Q: What does rev-vdW-DF2 give for Al adatom on Co(0001)?
A: The minimum adsorbate–surface Al–Co distance is 2.38 angstrom.